B2GP-PLYP-D3(BJ)//ωB97X-D3(BJ) gives the gas-phase dissociation MoCp(NH2)2 → Mo(NH2)2 + Cp (remark: not checked against measurements; a ground state's spin is unsure) a ΔE_diss(0 K) of 3.56 eV.
r²SCAN+rVV10 gives a free-standing (001) film of 6 cation layers cut from polar orthorhombic (Pca21) Hf0.5Zr0.5O2 (polar axis c, Hf and Zr in alternate planes, with 4 H2O taken up on each face and 1 × (H⁺ taken off on the positive face and H⁺ added on the negative face) per 26 Å² cell) (remark: not checked against measurements) a surface stress component parallel to the 5.04 Å lattice vector (positive = tensile) of 0.32 N/m, a diagonal component of the surface stress tensor perpendicular to the 5.04 Å lattice vector (tension taken as positive) of -1.18 N/m and a magnitude of the surface shear stress along the 5.04 Å cell edge of 0.37 N/m.
r²SCAN ΔSCF on r²SCAN+rVV10 geometries predicts that a Zn atom (in C2H5Zn; bonded to C, and to 3 O of the surface) of the adsorbed product of the step O-H* + ZnEt2 → O-ZnEt* + C2H6 on hydroxylated alpha-phase Al2O3 (0001) with 15.3 × 10¹⁴ bridging OH groups per cm² (areal coverage of 0.73 per square nanometer) (remark: not checked against measurements; the product may have lower forms) has a core-level Zn 2p3/2 binding-energy shift (relative to Zn bonded to 2 C in gaseous ZnEt2) of -2.79 eV, an initial-state part of the Zn 2p3/2 shift (relative to Zn bonded to 2 C in gaseous ZnEt2) of -2.05 eV and a final-state (screening) part of the Zn 2p3/2 shift (relative to Zn bonded to 2 C in gaseous ZnEt2) of -0.74 eV.
transition-state theory on rev-vdW-DF2//r²SCAN+rVV10 predicts that the reaction Mo(NtBu)2(NMe2)2 → Mo(NtBu)2(NMe2)* + NMe2* (Mo(NtBu)2(NMe2)2 = bis(tert-butylimido)bis(dimethylamido)molybdenum) at a full inhibitor layer of aniline (bound by aniline → C6H6N* + ½ H2; 4.5 per nm²), less one molecule per cell, on clean TiN(100) surface (supercell area 1.78 nm², p_gas = 10 Pa) (remark: not checked against measurements; a higher saddle may lie on the way; from a constrained structure, not a true saddle; other bonds change too; the inhibitors move aside, over an unknown barrier; with estimated vibrations) has a log10 of the net rate per site in s⁻¹ at 150 °C, ignoring competing reactions of -39.4, a log10 of the net rate per site in s⁻¹ at 250 °C, ignoring competing reactions of -33.3 and a log10 of the net rate per site in s⁻¹ at 350 °C, ignoring competing reactions of -29.1.
DFT (r2SCAN) gives monoclinic (P21/c) ZrO2 (clamped to the polar phase's (001) plane at +3% biaxial strain, in its own lowest orientation) (remark: not checked against measurements) a shortest cell edge in the pseudocubic setting of 5.127 Å, an intermediate-length cell edge in the pseudocubic setting of 5.224 Å and a longest pseudocubic lattice parameter of 5.445 Å.
scalar-relativistic r²SCAN gives the F + Pb system (two neutral atoms in free space) (for the lowest state found, signed by the polarity of the lead end) an electric dipole moment at an internuclear distance of 0.6 Å of 2.10 D, an electric dipole moment at an internuclear distance of 0.7 Å of -0.91 D, an electric dipole moment at an internuclear distance of 0.8 Å of -0.83 D, an electric dipole moment at an internuclear distance of 0.9 Å of -3.93 D, an electric dipole moment at an internuclear distance of 1 Å of -3.62 D and an electric dipole moment at an internuclear distance of 1.1 Å of -4.63 D.
DFT (LDA) predicts that perovskite SrTiO3 ((110) film at +2% biaxial strain, space group Cc, pseudocubic axes a ≤ b) (remark: the same calculation in PBEsol on the r2SCAN+rVV10 structure missed its lab check; its symmetry isn't settled) has an aa component of the electronic dielectric tensor of 6.19, an electronic dielectric constant ε∞ along b of 6.19 and an optical-frequency dielectric constant for E ∥ c of 6.01.
DFT (r2SCAN) gives the F–F complex, with each F sitting off-centre in its own Al vacancy, in Al (space group Fm-3m, No. 225) (108-site supercell, 2.27 Å apart, on lattice sites 3.99 Å apart, sharing 2 host neighbours, each F beside 3 Al) (remark: this method missed its lab check on indium's pairs in Cu and Ag; may include binding to the vacancy beside F; the interaction reaches far, so further shells and periodic images may matter) an Eb (positive if bound) of 0.428 eV.